DFT (r2SCAN) predicts that Zr substituting for Hf in Ti2HfCN2 (P-3m1) (25% Zr) has a unit-cell edge length a of 3.104 Å, a c of 15.11 Å, an avg. dopant–NN distance (6 neighbors) of 2.277 Å and an atomic volume change ΔΩ/Ω0 of 0.378 %.
DFT (r2SCAN) predicts that LaRhZn11 (P-1) has a unit-cell edge length a of 5.075 Å, a b of 6.827 Å and a c of 6.840 Å.
DFT (PBEsol) predicts that platinum at the nickel position in BaNiO3 (P6_3mc) (1 in 6) has a unit-cell edge length a of 5.594 Å, a c of 4.918 Å, an avg. dopant–NN distance (6 neighbors) of 2.011 Å and an atomic volume change ΔΩ/Ω0 of 2.900 %.
DFT (PBEsol) gives Ag2FeGeSe4 (Pmn2_1) a unit-cell edge length a of 7.881 Å, a b of 7.185 Å and a c of 6.704 Å.
DFT (r2SCAN) gives La substituting for Sr (14-fold site) in Ba2Sr3InGa5 (P-6m2) (1 in 12) a unit-cell edge length a of 5.882 Å, a c of 10.74 Å, an avg. dopant–NN distance (14 neighbors) of 3.466 Å and an atomic volume change ΔΩ/Ω0 of -0.791 %.
DFT (r2SCAN) predicts that Ti2InS (R-3m) has a unit-cell edge length a of 3.399 Å and a c of 21.33 Å.
r2SCAN+D3(BJ) gives HgAsP (P3m1) a unit-cell edge length a of 3.410 Å and a c of 7.441 Å.
DFT (PBEsol) gives Ca substituting for Ba in BaGd2PdO5 (P4/mbm) (1 in 4) a unit-cell edge length a of 6.535 Å, a c of 5.830 Å, an avg. dopant–NN distance (14 neighbors) of 2.998 Å and an atomic volume change ΔΩ/Ω0 of -0.624 %.